crystal	case	theory	remark	result
amorphous In-Ga-Zn oxide (In:Ga:Zn = 1:4:1)	O atom (bonded to 3 Ga; 3.27 Å from the defect) at an O vacancy holding one H (charge -1; as H on metal; the missing O was bonded to 1 In and 2 Ga; nearest metals Ga at 1.7 Å, In at 1.8 Å, Ga at 2.3 Å, Ga at 3.2 Å and Ga at 3.3 Å)	DFT-r2SCAN	not checked against measurements; a learned potential made the glass; metals trap two of the electrons, and in HSE06 such forms are almost never as stable as charge +1; without the cell's charged background, about 0.2 eV higher per unit of positive charge; with the core hole its sign may differ	O 1s binding energy shift in the initial-state approximation, relative to the O mean in the pristine film -0.63 eV; initial-state contribution to the O 1s binding energy shift, referenced to the same atom with no defect present 0.14 eV
gaseous HfCl3I⁻	doublet, anion of: trichloroiodohafnium	ωB97X-D3(BJ)	-	ZPVE 0.095 eV; smallest harmonic wavenumber 47 cm-1; highest vibrational frequency in the harmonic approximation 329 cm-1